First-principles data

r2SCAN+rVV10 gives the Pt (111)/Sr-terminated orthorhombic perovskite-type SrHfO3 (010) interface (remark: this method failed a lab check: a work of adhesion's change between two substrates) an interfacial work of separation of 1.09 J m⁻², a work of adhesion (capped at twice the metal surface energy) of 1.09 J m⁻² and a Young contact angle θY of 119 °. HSE06+SOC gives InAs/InAsP (P content 43.75%), pseudomorphic on InAs(001) a conduction-band edge of the second layer above that of the first layer of 0.200 eV, a valence-band edge of the first layer above that of the second layer of 0.108 eV, a theoretical band gap Eg of the first layer of 0.300 eV and a theoretical band gap Eg of the second layer of 0.607 eV. r2SCAN+rVV10 gives Fm-3m Al(110) on Pn-3m SiC2N4(110) (remark: this method failed a lab check: work of separation) an interfacial work of separation of 0.17 J m⁻². r²SCAN gives Cl as an interstitial at the interface of TiSi(101) on Si(001) (0.84×10¹⁴ per cm²) (remark: another sort of site lies lower; an idealized interface; this method failed its lab check) a ΔE_seg (bulk Si → interface) of -0.98 eV, a segregation energy from bulk TiSi of -2.13 eV and a change in the conduction-band Schottky barrier with dopant segregation (doped − undoped) of -0.12 eV.